Task: estimate the MACE-MPA-0 (machine-learned potential) result for a Ba substitutional on La in B2LaO6Sc (R-3) (substitution level 1/4).
Answer: substitution energy 2.7 eV

Task: estimate the PBEsol result for a Nb substitutional on In in Ni3Sn-type InNi3 (substitution level 1/6).
Answer: substitution energy -1.0 eV

Task: estimate the SOGGA result for a Pb substitutional on Ge in Ge3Hf3Ta2 (P63/mcm) (substitution level 1/12) (remark: doubtful: it includes the strain energy of another functional's geometry).
Answer: substitution energy 2.4 eV

Q: What does r2SCAN-L give for a Sn substitutional on Sb (next to 1 Al and 3 Ga) in ordered Ga0.625Al0.375As0.75Sb0.25 (Pm) (substitution level 1/4) (remark: doubtful: it includes the strain energy of another functional's geometry)?
A: The substitution energy is 0.8 eV.

Task: estimate the mBEEF result for a Cl substitutional on S (site 3 of 4) in PbS4Sn3 (Pm) (substitution level 1/16) (remark: doubtful: it includes the strain energy of another functional's geometry).
Answer: substitution energy 0.0 eV

Task: estimate the LDA result for a N substitutional on P (site 1 of 2) in AsGa6P5 (P31m) (substitution level 1/15) (remark: doubtful: it includes the strain energy of another functional's geometry).
Answer: substitution energy 0.5 eV

Q: What does r2SCAN+rVV10 give for Br substituting for Se (site 1 of 3) in Nb2W2S5Se3 (P1) (1 in 6)?
A: The substitution energy is 0.7 eV.

Q: What does HSE06 give for a Sn substitutional on As (next to 1 Al and 3 Ga) in AlAs3GaIn (P3m1) (substitution level 1/12) (remark: doubtful: it includes the strain energy of another functional's geometry)?
A: The substitution energy is 2.0 eV.

Q: What does PBEsol give for Re substituting for Ge in Hf3Ge2 (P4/mbm) (1 in 12)?
A: The substitution energy is 2.4 eV.

Q: What does GAM give for a Cr substitutional on Pt in L10 NiPt (P4/mmm) (substitution level 1/16) (remark: doubtful: it includes the strain energy of another functional's geometry)?
A: The substitution energy is 0.5 eV.

Task: estimate the r²SCAN result for Sb substituting for P (site 2 of 3) in Ga7NP3As3 (Cm) (1 in 9).
Answer: substitution energy 1.1 eV

Q: What does PET-OMat-S (machine-learned potential) give for a Ti substitutional on Al in A15 AlMo3 (substitution level 1/8)?
A: The substitution energy is 0.8 eV.

Task: estimate the MS1 result for a Ga substitutional on Sn (site 1 of 3) in AgBa2In3Sn4 (C222) (substitution level 1/12) (remark: doubtful: it includes the strain energy of another functional's geometry).
Answer: substitution energy -0.1 eV

Task: estimate the mBEEF result for a S substitutional on O (next to 2 Te) in calcium tellurate (Pbcn) (substitution level 1/32) (remark: doubtful: it includes the strain energy of another functional's geometry).
Answer: substitution energy 3.4 eV

Q: What does HSE06 give for Ag substituting for Ge in Y5Ge3 (P63/mcm) (1 in 12)?
A: The substitution energy is 2.5 eV.

Q: What does LDA give for a Sb substitutional on Se in ordered AgIn0.5Ga0.5SeTe (C2) (substitution level 1/8) (remark: doubtful: it includes the strain energy of another functional's geometry)?
A: The substitution energy is 1.3 eV.